At the PBE0-D3(BJ)//ωB97X-D3(BJ) level, the gas-phase dissociative ionization e⁻ + AlMe2I → AlMeI + CH3⁺ + 2 e⁻ (remark: not checked against measurements) shows a 0 K thermochemical limit for the reaction of 13.33 eV. According to ωB97M-V//r2SCAN+rVV10 with a CCSD(T) cluster correction, the reaction SiH2(g) + CH3* → CH2(SiH3)* (insertion in a surface bond) at a surface Si atom on otherwise H-covered 4H-SiC(0001) (a neighbouring Si bears H, 0.98 nm² cell) (remark: not checked against measurements) has an activation barrier relative to the adsorbed state of 0.96 eV and a reverse barrier of 3.07 eV. According to DFT-r2SCAN, a Zn atom (bonded to 4 O; 3.77 Å from the defect) at interstitial H (charge -1; as H on metal; nearest metals Ga at 1.6 Å, In at 2.1 Å, Zn at 2.6 Å, Zn at 3.2 Å and Zn at 3.3 Å) in a-InGaZnO₄ (cooling rate 3 K/ps) (remark: not checked against measurements; a learned potential made the glass; usually not the lowest form at this charge; includes a lasting rearrangement of the glass; without the cell's charged background, about 0.2 eV higher per unit of positive charge; with the core hole its sign may differ) has an initial-state zinc 1s core-electron binding energy minus its mean value in the film without defects of 0.05 eV and an initial-state contribution to the Zn 1s binding energy shift, referenced to the same atom with no defect present of 0.13 eV. At the r2SCAN+rVV10 level, the reaction MeSH → SMe* + H* (by S-H scission, opening one of the surface's Si-O bonds; MeSH = methanethiol) on methylated a-SiO₂ (SiOCH model) with 2.8 Si-CH₃ and 1.4 OH per nm² (supercell area of 1.45 nm²) (remark: one patch of a glass that a learned potential made; the slab may have a lower form) shows a H-O distance of the bond formed in the reaction, in the product geometry of 0.97 angstrom and a S-Si distance of the bond formed in the reaction, in the product geometry of 2.11 angstrom. According to r2SCAN+rVV10, titanium cluster (n = 2) on a bare TaN(100) substrate in the distorted cubic phase (most stable configuration found, no reaction with the surface) (remark: this method missed its lab check; rests on an intact structure that is metastable against reacting with the surface; the slab's magnetism may be an artefact; a soft, vacancy-free slab, unlike the real crystal) has an E_b = [n E_adatom/slab − E_cluster/slab − (n − 1) E_slab]/n of 0.54 eV, a reaction energy for cluster(N) → cluster(N−1) + isolated adatom, all adsorbed of 1.08 eV, an excess energy per atom relative to the bulk metal of 0.88 eV and an energy released per atom on forming the adsorbed cluster from free gas-phase atoms (positive if exothermic) of 3.99 eV. At the DFT-r2SCAN level, an O atom (bonded to 3 Ga; 3.39 Å from the defect) at an O vacancy holding one H (charge -1; as H on metal; the missing O was bonded to 2 Ga and 1 Zn; nearest metals Ga at 1.2 Å, Ga at 1.8 Å, Zn at 2.5 Å, Ga at 3.3 Å and Ga at 3.3 Å) in gallium zinc oxide (amorphous, 5 Ga per 1 Zn) (remark: such values missed their lab check; a learned potential made the glass; metals trap two of the electrons, and in HSE06 such forms are almost never as stable as charge +1) shows a ¹⁷O quadrupolar coupling constant C_Q of 5.89 MHz and an electric-field-gradient (EFG) asymmetry η of 0.33. According to HISS, a vacancy of O next to interstitial H in beta-Ga2O3 [C2/m] (on the O site with 4 Ga neighbours at a mean 2.01 Å, net spin 0 μB at charge +3 and 1 μB at charge +2, in a metastable form at charge +2) (remark: one charge is never the lowest (negative U); the pair isn't bound at some charges; the host also self-traps holes; such values missed their lab check) has an E_em for hole capture at q = +2 (vertical, if radiative) of 3.07 eV. According to RPBE//r2SCAN+rVV10, the reaction C2H5O* + H2O → EtOH + OH* at a full inhibitor layer of ethanol (bound by EtOH → C2H5O* + ½ H2; 6.7 per nm²) on bare (110) face of tungsten (supercell area of 1.48 nm²) (remark: r2SCAN+rVV10 missed its lab check on layers' densities and losses; includes a rearrangement of the surface) has an activation energy from the adsorbed state of 0.00 eV. At the DFT-r2SCAN level, amorphous In₂O₃ with an O vacancy (180-atom supercell, sample 1, E_F at the CBM, referenced to ½O₂) (remark: a learned potential made the glass; not checked against measurements) shows an E_f at the most stable site (q = +2) of 0.98 eV and an E_f at the most stable site (q = 0) of 2.42 eV. At the r2SCAN+rVV10 level, an O atom (bonded to C, and to 3 Mo of the surface) of intact adsorbed acetone on adsorbate-free Mo (110) facet (areal coverage of 0.89 per square nanometer) shows a bonded O–C distance of 1.46 angstrom, a smallest r(O–Mo) to a substrate atom of 2.14 angstrom, a d_max(O–Mo_surf) of 2.24 angstrom and a height relative to the topmost heavy atom of the surface before adsorption of 1.4 angstrom. According to r2SCAN+rVV10, wz-AlN:Zn,W with 25% Zn and 8.33% W as percentages of all cation sites (no applied stress, one SQS realization with cell contents Al₃₂Zn₁₂W₄N₄₈) has a crystal density of 4.779 g/cm3. According to transition-state theory on optB88-vdW//r2SCAN+rVV10, the reaction [C5H7O2]* + Mo(NtBu)2(NMe2)2 → NMe2* + [C5H7O2]Mo(NtBu)2(NMe2) (Mo(NtBu)2(NMe2)2 = bis(tert-butylimido)bis(dimethylamido)molybdenum) at a full inhibitor layer of acetylacetone (enol) (bound by Hacac + NH2* → C5H7O2* + NH3; 3.4 per nm²) on amorphous Si₃N₄ with 4.3 NH₂ and 4.3 NH per 100 Å² of surface (in-plane cell area 1.16 nm², pressure of the gas 10 Pa) (remark: not checked against measurements; from a constrained structure, not a true saddle; its edge-sharing tetrahedra may be unusually reactive; one patch of a glass that a learned potential made; the slab has a lower form; with estimated vibrations) has a log10 of the reaction probability at 250 °C of -53.2. At the rev-vdW-DF2//r2SCAN+rVV10 level, the reaction O-H* + MoCp2H2 → O-MoH2(C5H5)* + CpH (MoCp2H2 = bis(cyclopentadienyl)dihydridomolybdenum) at a full inhibitor layer of acetic acid (bound by AcOH + OH* → C2H3O2* + H2O; 5.4 per nm²), less one molecule per cell, on a-Al₂O₃ (7.2 OH/nm²) (supercell area of 1.11 nm²) (remark: not checked against measurements; one patch of a glass that a learned potential made; the reference layer relaxed to a lower form; the slab has a lower form) shows a reaction energy from the separated reactants to the adsorbed products of 2.37 eV. At the r2SCAN+rVV10 level, the reaction [C2H5O]* + HfCl4 → Cl* + [C2H5O]HfCl3 at a full inhibitor layer of ethanol (bound by EtOH + OH* → C2H5O* + H2O; 4.7 per nm²), less one molecule per cell, on amorphous Ta2O5 with 4.7 OH per nm² (1.27 nm² cell) (remark: not checked against measurements; one patch of a glass that a learned potential made; the slab has a lower form) shows a reaction energy from the separated reactants to the adsorbed products of -1.47 eV and a reaction energy including product desorption, relative to the separated reactants of 0.06 eV. At the DFT-r2SCAN level, the B_Al–Nᵢ center in 2H-aluminum nitride (net charge +3 e) (remark: such values missed their lab check) shows a N 1s initial-state CLS (binding-energy scale, perfect-crystal reference) of one atom at a distance of 0.7 Å from the defect centre of 7.93 eV, a N 1s initial-state CLS (binding-energy scale, perfect-crystal reference) of one atom at a distance of 1.7 Å from the defect centre of 4.95 eV, an initial-state ΔE_B(N 1s) w.r.t. perfect crystal (avg. of 2 atoms at r = 1.8 Å from defect center, lower-valued of 2 site types at this r) of 2.50 eV, an initial-state ΔE_B(N 1s) w.r.t. perfect crystal (one atom at r = 1.8 Å from defect center, higher-valued of 2 site types at this r) of 4.51 eV, a N 1s initial-state CLS (binding-energy scale, perfect-crystal reference) of one atom at a distance of 3.1 Å from the defect centre of 1.41 eV and a N 1s initial-state CLS (binding-energy scale, perfect-crystal reference) of one atom at a distance of 3.7 Å from the defect centre of 1.08 eV. At the harmonic transition-state theory on rev-vdW-DF2 level, *MoBr₄ → *MoBr₃ + *Br on t-MoSi₂(112) (tetragonal phase, Si-terminated) (remark: this method missed its lab check on barriers; it probably has a faster way to split) shows a log10 of the rate constant of the forward reaction in s⁻¹ at 200 °C of 12.0, a log10 of the rate constant of the forward reaction in s⁻¹ at 300 °C of 12.1, a log10 of the rate constant of the forward reaction in s⁻¹ at 400 °C of 12.2, a log10(k_rev/s⁻¹) at 300 °C, per site at unit coverages of -5.7 and a log10 γ at 300 °C, γ = reaction probability per gas-surface collision of 0.0.